Calculated properties

We ran DFT (r2SCAN) on Pd9Au2Sn [P4/mmm] and found that its absorption of a small sphere in water (400 to 700 nm) is 19 μm²/μm³ and its absorption of a small sphere in water (700 to 1350 nm) is 3.9 μm²/μm³.